## α-cristobalite SiO2(101) surface with a single-silanol density of 4.9 nm⁻², reaction O-H* + Si2Cl6 → O-Si(SiCl3)Cl2* + HCl (first ligand exchange; SiCl3 = trichlorosilyl), 1.63 nm² surface cell
transition-state theory on ωB97M-V//r2SCAN+rVV10 with a CCSD(T) cluster correction results
remark: r2SCAN+rVV10 missed its lab check on barriers
log10 of the number of barrier crossings per second per free site from the gas at 1 Torr, 100 °C: -3.9
log10 of the number of barrier crossings per second per free site from the gas at 1 Torr, 200 °C: -3.2
log10 of the number of barrier crossings per second per free site from the gas at 1 Torr, 300 °C: -2.8
log10 of the number of barrier crossings per second per free site from the gas at 1 Torr, 400 °C: -2.5
log10[k(100 °C)/s⁻¹], starting from the adsorbed state: 0.7
log10[k(200 °C)/s⁻¹], starting from the adsorbed state: 3.0

## Cl/Si(100)-(2×1) with Cl-Si-Si-Cl dimers, etch step (*Si)2(*SiCl)SiCl + HCl(g) → (*Si)(*SiCl)SiCl2 + *SiH (HCl breaking the Si-Si back bond; biaxially strained by +2%), 1.23 nm² surface cell
transition-state theory on HSE06-D3(BJ)//r2SCAN+rVV10 with a ωB97M-V cluster correction results
remark: r2SCAN+rVV10 missed its lab check on barriers
decadic logarithm of the barrier-crossing frequency per vacant site in s⁻¹ from the gas at 1 Torr and 25 °C: -22.5
decadic logarithm of the barrier-crossing frequency per vacant site in s⁻¹ from the gas at 1 Torr and 250 °C: -11.7
decadic logarithm of the barrier-crossing frequency per vacant site in s⁻¹ from the gas at 1 Torr and 600 °C: -5.8
log base 10 of the per-second reaction rate constant of the adsorbed species at 25 °C: -16.5

## H-covered Si(001)-2×1, reaction AsH3(g) + H* → AsH2* + H2(g) (exchange with a surface group; the two bonds swap partners) at a surface Ge atom next to Si, 2.36 nm² surface cell
transition-state theory on ωB97M-V//r2SCAN+rVV10 with a CCSD(T) cluster correction results
remark: not checked against measurements
log10 of the number of barrier crossings per second per free site from the gas at 1 Torr, 400 °C: -12.3
log10 of the number of barrier crossings per second per free site from the gas at 1 Torr, 600 °C: -8.7
log10 of the number of barrier crossings per second per free site from the gas at 1 Torr, 800 °C: -6.4
log10 of the number of barrier crossings per second per free site from the gas at 1 Torr, 1000 °C: -4.8
log10[k(400 °C)/s⁻¹], starting from the adsorbed state: -4.3